Calculated properties

Calculations on Au₁₀SnBi (space group C2) with MACE-MPA-0 (machine-learned potential) yield an enthalpy of formation of 0.00 eV per atom.
Calculations on ZrWS2Se2 (space group Pm) with PBE+D3(BJ) yield an enthalpy of formation of -0.94 eV per atom.
With PBE+U, we obtain for VAsO₄F (space group C2/c) an enthalpy of formation of -2.16 eV per atom.
With DFT (PBEsol), we obtain for MoN (space group F4̄3m) an enthalpy of formation of -0.20 eV per atom. Experimentally, MoN (phase not stated) has a formation enthalpy of -70 kJ/mol, or -0.363 eV/atom.